Computed values

the aqueous cleavage of the Si-N bond of Si(NH2)F2-NHSiH3 (a cluster model of silicon nitride) by HF with H3PO4, 3 further explicit waters, etchant at 1 mol/L, its parts already together, associative path; ωB97M-V/C-PCM//B3LYP-D4 (remark: this method missed its lab check; probably overstates the barrier, as another protonated group would leave first; ωB97M-V's Si-N barriers are far below those from measured etch rates); Gibbs energy barrier at 25 °C (largest rise from the reactants or any minimum reached first) 88.4 kJ/mol; log10 of the Eyring rate per bond in s⁻¹ (25 °C, 1 mol/L of preassociated etchant) -2.7
aqueous reaction of HF with the Si model cluster SiH3-SiH3 that cleaves its Si–Si bond, no further explicit solvent waters, etchant at 1 M, direct pathway, no adduct; PBE0-D3(BJ)/SMD//B3LYP-D4 (remark: this method missed its lab check); Gibbs energy barrier at 25 °C (largest rise from the reactants or any minimum reached first) 184.6 kJ/mol; log10 of the Eyring rate per bond in s⁻¹ (25 °C, 1 mol/L of etchant) -19.5
water-induced Si-O bond cleavage of the Si(C6H5)(OH)2-OSiH3 cluster (low-k film or silane monolayer model) in aqueous solution, microsolvated by 3 additional waters, in pure water, associative channel; r2SCAN-D4/SMD//B3LYP-D4 (remark: this method missed its lab check); Gibbs energy barrier at 25 °C (largest rise from the reactants or any minimum reached first) 76.3 kJ/mol; log10 of the Eyring rate per bond in s⁻¹ (25 °C, in pure water) -0.6
aqueous-phase scission of the silicon–germanium bond in SiF3-Ge(GeH3)3 (a molecular model for SiGe) by the F⁻ ion, 3 additional explicit water molecules, 1 M etchant, associative mechanism; PBE0-D3(BJ)/SMD//B3LYP-D4 (remark: this method missed its lab check; rough, as its top isn't a saddle; ωB97M-V's barriers for Ge and SiGe are far above those from measured etch rates); Gibbs energy barrier at 25 °C (largest rise from the reactants or any minimum reached first) 36.8 kJ/mol; log10 of the Eyring rate per bond in s⁻¹ (25 °C, 1 mol/L of etchant) 6.3
scission by aqueous OH⁻ of the Zr–N bond in a ZrF3-NHZr(OH)3 cluster modeling the oxidized surface of zirconium nitride, 3 extra explicit H2O, [etchant] = 1 M, hydrolysis pathway; ωB97M-V/SMD//B3LYP-D4 (remark: this method missed its lab check; the metal has fewer neighbors than in many solids, so may react far more easily than its film; the metal may hold too few waters; ωB97M-V's barriers on metals are below measured ones; forms with a further bridge, which can be much lower, were left out); Gibbs energy barrier at 25 °C (largest rise from the reactants or any minimum reached first) 81.9 kJ/mol; log10 of the Eyring rate per bond in s⁻¹ (25 °C, 1 mol/L of etchant) -1.6
the aqueous cleavage of the Si-O bond of Si(OH)3-OSiH3 (a cluster model of SiO2) by H3PO4 with H3O⁺, 3 further explicit waters, etchant at 1 mol/L, its parts already together, an alternative to the lowest path found, associative path; LC-ωPBE-D3(BJ)/SMD//B3LYP-D4 (remark: this method missed its lab check); Gibbs energy barrier at 25 °C (largest rise from the reactants or any minimum reached first) 80.2 kJ/mol
aqueous cleavage of the Si-C bond of SiH-CH2 at a corner of the cage Si4(CH2)6, whose other corners bear H (a cluster model of SiC) by HF, 3 additional explicit water molecules, 1 M etchant, direct pathway without adduct formation; LC-ωPBE-D3(BJ)/SMD//B3LYP-D4 (remark: this method missed its lab check); Gibbs energy barrier at 25 °C (largest rise from the reactants or any minimum reached first) 193.6 kJ/mol; log10 of the Eyring rate per bond in s⁻¹ (25 °C, 1 mol/L of etchant) -21.1
the aqueous cleavage of the Si-Si bond of SiH3-SiH3 (a cluster model of silicon) by OH⁻, no further explicit waters, etchant at 1 mol/L, associative path; DLPNO-CCSD(T)/CBS//B3LYP-D4 plus ωB97M-V/SMD solvation (remark: this method missed its lab check; the vibrations don't confirm a saddle; with so few waters the barrier may be far off); Gibbs energy barrier at 25 °C (largest rise from the reactants or any minimum reached first) 31.5 kJ/mol; log10 of the Eyring rate per bond in s⁻¹ (25 °C, 1 mol/L of etchant) 7.3
Si(OSiH3)F2–OSiH3 + H2O (aqueous Si–O cleavage, SiO2 cluster model), 1 further explicit water, in pure water, an alternative to the lowest path found, associative path; PBE0-D3(BJ)/SMD//B3LYP-D4 (remark: this method missed its lab check); Gibbs energy barrier at 25 °C (largest rise from the reactants or any minimum reached first) 73.9 kJ/mol
splitting of the Si(OH)2-Si bond by HF2⁻ at a (100)-type edge atom of a water-solvated ten-atom silicon cage with dangling bonds saturated by hydrogen, 3 added explicit waters, c(etchant) = 1 mol/L, associative path instead of the lowest path located; r2SCAN-D4/SMD//B3LYP-D4 (remark: this method missed its lab check); Gibbs energy barrier at 25 °C (largest rise from the reactants or any minimum reached first) 60.5 kJ/mol
aqueous cleavage of the Si-O bond of Si(OH)3-OCH3 (a cluster model of deposited SiO2) by water (helped by H3PO4), 3 additional explicit water molecules, 1 M etchant, associative mechanism; LC-ωPBE-D3(BJ)/SMD//B3LYP-D4 (remark: this method missed its lab check); Gibbs energy barrier at 25 °C (largest rise from the reactants or any minimum reached first) 69.5 kJ/mol; log10 of the Eyring rate per bond in s⁻¹ (25 °C, 1 mol/L of etchant) 0.6
the aqueous cleavage of the Si-O bond of SiF3-OAl(OH)3⁻ (a cluster model of a silicate of Al) by acid hydrolysis with H3O⁺, 3 further explicit waters, etchant at 1 mol/L, associative path; ωB97M-V/SMD//B3LYP-D4 (remark: this method missed its lab check; the metal has fewer neighbors than in many solids, so may react far more easily than its film; the metal may hold too few waters; forms with a further bridge, which can be much lower, were left out); Gibbs energy barrier at 25 °C (largest rise from the reactants or any minimum reached first) 43.3 kJ/mol; log10 of the Eyring rate per bond in s⁻¹ (25 °C, 1 mol/L of etchant) 5.2